Computed values

## near-interfacial V_O in an amorphous SiO2/InGaZnO4 bilayer, both layers amorphous, 6.3 Å into the amorphous InGaZnO4 from interface 2, at a site bonded to 2 In + 2 Zn
TASK results
remark: one site in one model; shallow levels aren't counted; a lower structure may be missing
q(E_F = E_VBM), a-InGaZnO4: 2 e
stable charge state at the CBM of amorphous InGaZnO4: 0.00 e

## oxygen vacancy with incorporated chlorine near the interface between amorphous Al2O3 and the amorphous InGaZnO4 beneath it, 6.4 Å into the amorphous InGaZnO4 from interface 1
TASK results
remark: one site in one model; shallow levels aren't counted; includes a wider rearrangement of the stack
q(E_F = E_VBM), a-InGaZnO4: 2 e
stable charge state at the CBM of amorphous InGaZnO4: 1 e